Simulation summary

compound & system & method & average distance from manganese to the oxygen donor atoms of the ligand [Å] & mean Mn–O(aqua) distance [Å] & number of hydrogen bonds donated to outer-sphere water molecules & number of hydrogen bonds donated to the solute by outer-shell water molecules \\
\hline
aqueous [Mn(HO2)2(H2O)4]⁺ & octahedral, quintet, ligand bound by 2 O, protonated at O ×2; ligand, in any protonation state: peroxide & B3LYP-D4/C-PCM with 12 explicit outer waters & 1.897 & 2.164 & 8 & 5 \\